Simulation summary

hexagonal La2O3 (P-3m1), Cu on La's site, charge +2, spin 1, about C1 symmetry, nucleus: La with 7 O at 2.33 to 2.78 Å, 2.78 Å from the atom with the most spin, mean of 2 alike by PBEsol on HSE06 geometries (remark: a lower, rearranged state exists; the isotropic part lacks core polarization) => A_iso(¹³⁹La) -5.77 MHz, b(¹³⁹La) (A∥ = a_iso + 2b) -0.48 MHz